Task: estimate the PBE result for MoGeSi (110) (space group No. 107) (11.5 Å thick film) (remark: doubtful: it includes the strain energy of another functional's geometry).
Answer: surface energy 1.91 J/m²

Task: estimate the LDA result for the (11-20) surface of TiNbC2 (space group R-3m) (9.3 Å film) (remark: doubtful: it includes the strain energy of another functional's geometry).
Answer: surface energy 3.85 J/m²

Task: estimate the CHGNet 0.3.0 (machine-learned potential) result for MnP-type NiSi (010) (space group No. 62) (5.1 Å thick film).
Answer: surface energy 1.41 J/m²

Q: What does MACE-MPA-0 (machine-learned potential) give for cubic Na3SbSe4 (001) (space group No. 217) (11.1 Å thick film)?
A: The surface energy is 0.20 J/m².

Task: estimate the PBEsol result for LaYSc2O6 (010) (space group No. 8) (5.2 Å thick film).
Answer: surface energy 1.31 J/m²

Task: estimate the PBE result for GaAlNAs (11-20) (space group No. 160) (7.2 Å thick film).
Answer: surface energy 0.22 J/m²

Q: What does PET-OMat-S (machine-learned potential) give for the (010) surface of Pd2GeSi (space group Pmc21) (6.2 Å film)?
A: The surface energy is 1.32 J/m².

Task: estimate the PBEsol result for the (10-10) surface of AlCu (space group R-3m) (4.0 Å film).
Answer: surface energy 1.31 J/m²

Q: What does vdW-DF2 give for NaTl (110) (space group No. 221) (10.9 Å thick film) (remark: doubtful: it includes the strain energy of another functional's geometry)?
A: The surface energy is 0.35 J/m².

Q: What does PBEsol give for CdGeN2 (11-20) (space group No. 156) (9.8 Å thick film)?
A: The surface energy is 0.63 J/m².

Task: estimate the r2SCAN result for In2Al2N3P (010) (space group No. 8) (8.8 Å thick film).
Answer: surface energy 1.02 J/m²

Task: estimate the LDA result for the (110) surface of Pd (space group Fm-3m) (21.9 Å film) (remark: doubtful: it includes the strain energy of another functional's geometry).
Answer: surface energy 2.32 J/m²
Experiment gives Pd (fcc, Fm-3m) a mean surface energy of 2.1 J/m².

Q: What does r2SCAN give for the (11-20) surface of NbMo2CN2 (space group P3m1) (5.8 Å film) (remark: doubtful: it includes the strain energy of another functional's geometry)?
A: The surface energy is 2.82 J/m².

Q: What does PBEsol give for the (001) surface of MoGe (space group P213) (9.9 Å film)?
A: The surface energy is 2.01 J/m².

Q: What does PET-OMAD-S (machine-learned potential) give for the (110) surface of half-Heusler TiPtGe (space group F-43m) (10.4 Å film)?
A: The surface energy is 2.01 J/m².

Task: estimate the PBE result for wurtzite ZnSe (11-20) (space group No. 186) (10.1 Å thick film).
Answer: surface energy 0.27 J/m²
Experiment gives ZnSe (F-43m) a surface energy of 0.6 J/m² ((110) face, fracture energy, fracture experiments).